Simulation summary

compound  case  functional  remark  result
In on Al's site near the interface of amorphous Al2O3 on amorphous In3GaZn2O8  2.0 Å into the amorphous Al2O3 from interface 2, at a site bonded to 4 O  TASK  one site in one model; shallow levels aren't counted  most stable charge state over the full E_F range of the a-In3GaZn2O8 bandgap 0.00 e
SiO2 on Si0.75Ge0.25(001) strained to Si  Si dangling bond (backed by two Si and one Ge, a model of the Pb1 centre) near the interface, 1.0 Å into the Si0.75Ge0.25 from interface 1, total charge 0, reaction: Si-F + H2O → Si-OH + HF  r2SCAN meta-GGA  one path at one site in one model; a higher saddle may be missing; not checked against measurements  forward reaction barrier 1.39 eV; reverse energy barrier 1.00 eV
a-InZnO (In:Zn = 1:5)  O atom (bonded to 1 In and 3 Zn; 3.78 Å from the defect) at an O vacancy holding one H (charge +1; as H on metal; the missing O was bonded to 2 In and 2 Zn; nearest metals Zn at 2.0 Å, Zn at 2.0 Å, In at 2.2 Å, In at 2.9 Å and Zn at 3.2 Å)  HSE06 on r²SCAN geometries  such values missed their lab check; a learned potential made the glass  ¹⁷O QCC (C_Q) 2.75 MHz
gaseous BCl3(py)  name: trichloro(pyridine)boron  G0W0@ωB97X-D3(BJ)//ωB97X-D3(BJ)  -  E_B of occupied level 7 (numbered from the HOMO, degenerate levels grouped) 13.6 eV; E_B of occupied level 8 (numbered from the HOMO, degenerate levels grouped) 13.8 eV; E_B of occupied level 9 (numbered from the HOMO, degenerate levels grouped) 14.5 eV; E_B of occupied level 10 (numbered from the HOMO, degenerate levels grouped) 15.4 eV; E_B of occupied level 11 (numbered from the HOMO, degenerate levels grouped) 15.6 eV; E_B of occupied level 12 (numbered from the HOMO, degenerate levels grouped) 16.3 eV
GaMe3 adsorbed on bare amorphous HfO2  0.84 intact molecules per nm²  ωB97M-V//r²SCAN+rVV10  not checked against measurements; one small patch, and a learned potential made the glass  E_slab+ads − E_slab − E_ads,free -1.83 eV
Cu4/(OH + H)/Si(100)-(2×1) (one pair on each dimer, all OH on the same side of the row)  -  r²SCAN+rVV10  this method missed its lab check; reactions weren't searched for, so a lower one may exist  ΔE (surface-bond-breaking vs lowest-energy intact configuration) -1.17 eV
a shorted capacitor of wurtzite AlN (0001) between CoAl(110) electrodes  8 cation planes thick, CsCl-type CoAl strained to fit the film, abrupt single-domain model, polarized from bottom to top, with one N vacancy in the outermost layer at the top interface, one per 42 Å², neutral cell, planes counted from the interface that the polarization points away from  r²SCAN+rVV10  not checked against measurements  out-of-plane polar offset Δz(cation–anion) at cation plane 7 0.60 Å
Mo substituting for one Co atom at a depth of 1.9 Å in Co/Si-terminated CoSi2(110)  Mo shifts off the site during geometry optimization  rev-vdW-DF2  this method missed its lab check on pure metals; metastable, as the impurity lies lower away from the site; reference state: metastable, as the impurity lies lower away from the site  E_seg (vs. equivalent site 3.8 Å deep, negative when this site is preferred) -0.39 eV